Calculated properties

## Si(111), with one H on each top Si atom, then modified (added HF: 3.5 per nm²), recoil ejection of SiF3 from the surface, kick along the outward normal to the group SiF3 as a whole, which has 1 Si-Si bond to the surface and whose Si lies 0.93 Å below the highest atom, 1.15 nm² cell at 0 K, one trajectory after a recoil of 4.498 eV
r²SCAN molecular dynamics results
magnetic moment summed over the atomic spheres of the SiF$_{3}$ at 16.3 fs: 0.00 μB
magnetic moment summed over the atomic spheres of the SiF$_{3}$ at 35.8 fs: 0.00 μB
magnetic moment summed over the atomic spheres of the SiF$_{3}$ at 58.3 fs: 0.00 μB
magnetic moment summed over the atomic spheres of the SiF$_{3}$ at 91.3 fs: 0.00 μB
magnetic moment summed over the atomic spheres of the SiF$_{3}$ at 151.3 fs: 0.44 μB